Simulation summary

Mo1 P1 (P6̄m2), freestanding 3.02 nm thick membrane with (0001) surface orientation, made, 19 atomic layers, both faces Mo-terminated, with 5.5 F atoms/nm² adsorbed in an ordered layer on the top face, 300 K, current along [11-20] / PBEsol on rescaled r²SCAN geometries (remark: not checked against measurements) / width-normalized ballistic conductance: 22.3 G₀/nm / specific ballistic conductance G_b/A: 0.575 ×10¹⁵ S/m² / Sharvin conductance per unit area relative to the bulk value: 0.915 / σ/σ_bulk (same constant τ): 0.583 / ballistic conductance normalized to the clean-film value in the same crystallographic direction: 0.926
Os2Al3 (I4/mmm), free-standing 0.66 nm thick (110) film, 3 atomic layers, 300 K, current along [1-10] / PBEsol on rescaled r²SCAN geometries (remark: not checked against measurements) / ballistic Landauer conductance per unit width at μ − E_F = -0.2 eV: 6.50 G₀/nm / ballistic Landauer conductance per unit width at μ − E_F = -0.1 eV: 6.68 G₀/nm / ballistic Landauer conductance per unit width at μ − E_F = +0.1 eV: 6.35 G₀/nm / ballistic Landauer conductance per unit width at μ − E_F = +0.2 eV: 5.27 G₀/nm
Ni1 Si1 (Pnma), freestanding 1.11 nm thick membrane with (001) surface orientation, made, 16 atomic layers, both faces Si-terminated and cut 0.59 Å above the next Ni layer, with 5.9 H atoms/nm² adsorbed in an ordered layer on the top face, 300 K, current along [100] / DFT-r2SCAN (remark: not checked against measurements) / ballistic Landauer conductance per unit width at μ − E_F = -0.2 eV: 5.10 G₀/nm / ballistic Landauer conductance per unit width at μ − E_F = -0.1 eV: 4.96 G₀/nm / ballistic Landauer conductance per unit width at μ − E_F = +0.1 eV: 6.16 G₀/nm / ballistic Landauer conductance per unit width at μ − E_F = +0.2 eV: 6.10 G₀/nm
As1 Nb1 (I4₁md), freestanding 0.68 nm thick membrane with (112) surface orientation, made, 6 atomic layers, unlike faces with the top one Nb-terminated, with 3.2 O atoms/nm² adsorbed in an ordered layer on the top face, 300 K, current along [11-1] / PBEsol + non-self-consistent spin-orbit coupling on rescaled r²SCAN geometries (remark: not checked against measurements; functionals differ widely on its moments) / ballistic Landauer conductance per unit width at μ − E_F = -0.2 eV: 1.24 G₀/nm / ballistic Landauer conductance per unit width at μ − E_F = -0.1 eV: 2.42 G₀/nm / ballistic Landauer conductance per unit width at μ − E_F = +0.1 eV: 2.08 G₀/nm / ballistic Landauer conductance per unit width at μ − E_F = +0.2 eV: 2.08 G₀/nm
Ni2 Si1 (Pnma), freestanding 1.05 nm thick membrane with (001) surface orientation, made, 18 atomic layers, both faces Ni-terminated and cut 0.64 Å above the next Si layer, 300 K, current along [010] / PBEsol on rescaled r²SCAN geometries (remark: not checked against measurements) / width-normalized ballistic conductance: 7.40 G₀/nm / specific ballistic conductance G_b/A: 0.546 ×10¹⁵ S/m² / Sharvin conductance per unit area relative to the bulk value: 0.827 / σ/σ_bulk (same constant τ): 0.640
Pt (Fm3̄m), freestanding 0.68 nm thick membrane with (111) surface orientation, made, 3 atomic layers, with 7.5 F atoms/nm² adsorbed in an ordered layer on the top face, 300 K, current along [1-21] / r²SCAN on rescaled PBEsol geometries (remark: not checked against measurements) / ballistic Landauer conductance per unit width at μ − E_F = -0.2 eV: 13.8 G₀/nm / ballistic Landauer conductance per unit width at μ − E_F = -0.1 eV: 14.7 G₀/nm / ballistic Landauer conductance per unit width at μ − E_F = +0.1 eV: 11.9 G₀/nm / ballistic Landauer conductance per unit width at μ − E_F = +0.2 eV: 10.7 G₀/nm
Co1 Si1 (P2₁3), freestanding 0.62 nm thick membrane with (110) surface orientation, made, 12 atomic layers, both faces Si-terminated and cut 0.58 Å above the next Co/Si layer, with 3.7 F atoms/nm² adsorbed in an ordered layer on the top face, 300 K, current along [1-10] / RPBE on rescaled r²SCAN geometries (remark: not checked against measurements; functionals differ widely on its moments) / ballistic Landauer conductance per unit width at μ − E_F = -0.2 eV: 2.03 G₀/nm / ballistic Landauer conductance per unit width at μ − E_F = -0.1 eV: 2.14 G₀/nm / ballistic Landauer conductance per unit width at μ − E_F = +0.1 eV: 1.91 G₀/nm / ballistic Landauer conductance per unit width at μ − E_F = +0.2 eV: 2.41 G₀/nm